Calculated properties

Al$_{5}$Mo [R$\bar{3}$c], single-crystalline, (10$\bar{1}$1) top surface, in-plane current with I ⟂ [$\bar{1}$2$\bar{1}$0], specularity parameter p = 0 at all surfaces | r²SCAN + a Boltzmann size-effect model (remark: not checked against measurements; its bulk resistivity comes from a calculation that missed its lab check) | resistivity at 295 K for a film thickness of 5 nm 41.1 μΩ-cm | resistivity at 295 K for a film thickness of 10 nm 30.6 μΩ-cm | resistivity at 295 K for a film thickness of 20 nm 24.8 μΩ-cm
Au$_{3}$Cd [Pm$\bar{3}$m], monocrystalline, zero surface specularity, mean over crystallographic orientations | r²SCAN with spin–orbit coupling + a Boltzmann size-effect model (remark: not checked against measurements; its bulk resistivity comes from a calculation that missed its lab check) | resistivity at 295 K for a film thickness of 5 nm 16.1 μΩ-cm | resistivity at 295 K for a film thickness of 10 nm 12.0 μΩ-cm | resistivity at 295 K for a film thickness of 20 nm 9.73 μΩ-cm | resistivity at 295 K for a film thickness of 50 nm 8.40 μΩ-cm
Li$_{2}$AgSn [F$\bar{4}$3m], single-crystalline, (111) top surface, in-plane current with I ⟂ [10$\bar{1}$], specularity parameter p = 0 at all surfaces | r²SCAN + a Boltzmann size-effect model (remark: not checked against measurements; its bulk resistivity comes from a calculation that missed its lab check) | resistivity at 295 K for a film thickness of 5 nm 21.6 μΩ-cm | resistivity at 295 K for a film thickness of 10 nm 15.3 μΩ-cm | resistivity at 295 K for a film thickness of 20 nm 12.0 μΩ-cm
AgAuZn$_{2}$ [Fm$\bar{3}$m], monocrystalline, zero surface specularity, mean over crystallographic orientations | RPBE + a Boltzmann size-effect model (remark: not checked against measurements; its bulk resistivity comes from a calculation that missed its lab check) | resistivity at 295 K for a film thickness of 5 nm 16.8 μΩ-cm | resistivity at 295 K for a film thickness of 10 nm 12.8 μΩ-cm | resistivity at 295 K for a film thickness of 20 nm 10.6 μΩ-cm | resistivity at 295 K for a film thickness of 50 nm 9.27 μΩ-cm
YNi2Si2 [I4/mmm], (110) top surface, current along [1-11], single crystal with fully diffuse surfaces | r²SCAN + a Boltzmann size-effect model (remark: not checked against measurements; its bulk resistivity comes from a calculation that missed its lab check) | resistivity at 295 K for a film thickness of 5 nm 21.3 μΩ-cm | resistivity at 295 K for a film thickness of 10 nm 17.7 μΩ-cm | resistivity at 295 K for a film thickness of 20 nm 15.9 μΩ-cm
Li2RhAl [F-43m], (001) top surface, current along [110], single crystal with fully diffuse surfaces | r²SCAN + a Boltzmann size-effect model (remark: not checked against measurements; its bulk resistivity comes from a calculation that missed its lab check) | resistivity at 295 K for a film thickness of 5 nm 17.8 μΩ-cm | resistivity at 295 K for a film thickness of 10 nm 12.8 μΩ-cm | resistivity at 295 K for a film thickness of 20 nm 10.0 μΩ-cm
copper disulphide [Pnnm], monocrystalline, zero surface specularity, mean over crystallographic orientations | RPBE + a Boltzmann size-effect model (remark: not checked against measurements; its bulk resistivity comes from a calculation that missed its lab check) | resistivity at 295 K for a film thickness of 5 nm 43.4 μΩ-cm | resistivity at 295 K for a film thickness of 10 nm 36.5 μΩ-cm | resistivity at 295 K for a film thickness of 20 nm 33.1 μΩ-cm | resistivity at 295 K for a film thickness of 50 nm 31.3 μΩ-cm
Ru$_{2}$NbAl [Fm$\bar{3}$m], monocrystalline, zero surface specularity, mean over crystallographic orientations | RPBE + a Boltzmann size-effect model (remark: not checked against measurements; its bulk resistivity comes from a calculation that missed its lab check; it has a gap in HSE06, so may be no metal) | resistivity at 295 K for a film thickness of 5 nm 140 μΩ-cm | resistivity at 295 K for a film thickness of 10 nm 93.2 μΩ-cm | resistivity at 295 K for a film thickness of 20 nm 66.6 μΩ-cm | resistivity at 295 K for a film thickness of 50 nm 48.7 μΩ-cm